Computed values

crystal; symmetry; method; result
calcium scandium tantalum nitride Ca3Sc2TaN6; No. 12; DFT (r2SCAN); net moment 0.00 μB per atom
MnVO3; P-1; r²SCAN+U; "electron density of states mass 13 m_e; effective density of conduction states at 300 K 1.2e+21 per cm³; distance to the next conduction band of its spin 0.01 eV; hole mass 11 m_e; hole density of states mass 14 m_e; effective density of valence states at 300 K 1.3e+21 per cm³"
GeIr2Nb2Si; No. 6; r²SCAN + SOC; "valence spin splitting 0.00 meV; conduction spin splitting 0.00 meV; conduction spin splitting coefficient α 0.06 eV Å"
LaMnGe2; P21/m; DFT (r2SCAN); volume 21.4 Å³ per atom
Co-Ni-Pd compound CoNi6Pd; No. 123; DFT (r2SCAN); "mean Bader basin volume (Co) 10.3 Å³; mean Bader basin volume (Ni) 10.7 Å³; mean Bader basin volume (Pd) 14.6 Å³"
Y3Cu2Ag3; P-62m; DFT (r2SCAN); "electrons per atom (filled shells, Y 4d) 2.2; band centre from the Fermi level (filled shells, Y 4d) -2.11 eV; electrons per atom (filled shells, Cu 3d) 9.7; band centre from the Fermi level (filled shells, Cu 3d) -3.36 eV; electrons per atom (filled shells, Ag 4d) 9.8; band centre from the Fermi level (filled shells, Ag 4d) -5.15 eV"
silver titanium sulfide AgTi4S8; No. 166; DFT (r2SCAN); "electrons per atom (filled shells, Ag 4d) 9.8; band centre from the Fermi level (filled shells, Ag 4d) -3.78 eV; electrons per atom (filled shells, Ti 3d) 2.6; electrons per atom (filled shells, S 3p) 4.6; band centre from the Fermi level (filled shells, S 3p) -3.57 eV"
ClILu2O2; No. 12; r²SCAN+rVV10; energy of formation -3.18 eV per atom
Mo-Ni-Rh compound MoNi2Rh; No. 119; DFT (r2SCAN); energy of formation -0.11 eV per atom
Co-Ni-Cu compound CoNi2Cu; No. 47; DFT (r2SCAN); states at the Fermi level 0.70 per eV per atom
HfCoZn2; Pmmn; DFT (r2SCAN); "states at Fermi level with spin-orbit coupling 0.43 per eV per atom; cohesive energy with spin-orbit coupling 3.59 eV/atom"
AsCl6K2Tl; No. 146; r²SCAN shifted to the HSE06 gap + SOC; "refractive index at long wavelengths 2.00; electronic permittivity 3.99; refractive index at 589 nm 2.14; birefringence at long wavelengths 0.018; birefringence at 589 nm 0.026; onset of direct absorption at 1 per μm 2.57 eV"